- HfBaGe₂O₇ (C2, monoclinic): r2SCAN meta-GGA phonon free energy Fph(50 K) 68 meV/atom, phonon free energy Fph(100 K) 66 meV/atom, phonon free energy Fph(200 K) 55 meV/atom, phonon free energy Fph(298 K) 37 meV/atom, phonon free energy Fph(600 K) -53 meV/atom, phonon free energy Fph(1000 K) -228 meV/atom
- BaFe₂P₂O₈ (P1, triclinic): r2SCAN+U phonon free energy Fph(50 K) 82 meV/atom, phonon free energy Fph(100 K) 80 meV/atom, phonon free energy Fph(200 K) 71 meV/atom, phonon free energy Fph(298 K) 55 meV/atom, phonon free energy Fph(600 K) -28 meV/atom, phonon free energy Fph(1000 K) -189 meV/atom
- ZnBe2S3 (Fdd2): r2SCAN meta-GGA phonon free energy Fph(50 K) 62 meV/atom, phonon free energy Fph(100 K) 61 meV/atom, phonon free energy Fph(200 K) 52 meV/atom, phonon free energy Fph(298 K) 36 meV/atom, phonon free energy Fph(600 K) -51 meV/atom, phonon free energy Fph(1000 K) -223 meV/atom
- lithium copper vanadate (Imma, orthorhombic): r2SCAN meta-GGA phonon free energy Fph(50 K) 71 meV/atom, phonon free energy Fph(100 K) 70 meV/atom, phonon free energy Fph(200 K) 62 meV/atom, phonon free energy Fph(298 K) 47 meV/atom, phonon free energy Fph(600 K) -35 meV/atom, phonon free energy Fph(1000 K) -198 meV/atom
- MoP (P-6m2): r2SCAN meta-GGA phonon free energy Fph(50 K) 54 meV/atom, phonon free energy Fph(100 K) 53 meV/atom, phonon free energy Fph(200 K) 44 meV/atom, phonon free energy Fph(298 K) 27 meV/atom, phonon free energy Fph(600 K) -65 meV/atom, phonon free energy Fph(1000 K) -243 meV/atom
- α-MgCl2 (R-3m): r2SCAN+rVV10 phonon free energy Fph(50 K) 38 meV/atom, phonon free energy Fph(100 K) 35 meV/atom, phonon free energy Fph(200 K) 20 meV/atom, phonon free energy Fph(298 K) -5 meV/atom, phonon free energy Fph(600 K) -124 meV/atom, phonon free energy Fph(1000 K) -341 meV/atom
- AgYO₃ (Pbcm, orthorhombic): r2SCAN meta-GGA phonon free energy Fph(50 K) 60 meV/atom, phonon free energy Fph(100 K) 58 meV/atom, phonon free energy Fph(200 K) 48 meV/atom, phonon free energy Fph(298 K) 29 meV/atom, phonon free energy Fph(600 K) -65 meV/atom, phonon free energy Fph(1000 K) -245 meV/atom
- GaMnF₅ (C2/c, monoclinic): r2SCAN+U phonon free energy Fph(50 K) 51 meV/atom, phonon free energy Fph(100 K) 48 meV/atom, phonon free energy Fph(200 K) 35 meV/atom, phonon free energy Fph(298 K) 13 meV/atom, phonon free energy Fph(600 K) -93 meV/atom, phonon free energy Fph(1000 K) -290 meV/atom